Simulation summary

amorphous InGaZnO4 with a low mass density of 5.24 g cm⁻³, In atom (bonded to 5 O; 3.56 Å from the defect) at an O vacancy holding one H (charge -1; as H on metal; the missing O was bonded to 2 In and 1 Zn; nearest metals In at 1.6 Å, In at 1.8 Å, Zn at 2.2 Å, Zn at 2.6 Å and In at 3.4 Å); r2SCAN (remark: not checked against measurements; a learned potential made the glass; metals trap two of the electrons, and in HSE06 such forms are almost never as stable as charge +1; without the cell's charged background, about 0.2 eV higher per unit of positive charge; with the core hole its sign may differ); ΔE_B(In 1s, initial state) with respect to the pristine-film In average 0.19 eV; initial-state contribution to the In 1s binding energy shift, referenced to the same atom with no defect present -0.07 eV
C5Me5H adsorbed on α-cristobalite SiO2(101) with 4.9 single silanols per nm², coverage 0.61 per nm², intact; RPBE-D3//r2SCAN+rVV10 (remark: the same calculation in r2SCAN+rVV10 missed its lab check); adsorption energy (negative if bound) -0.84 eV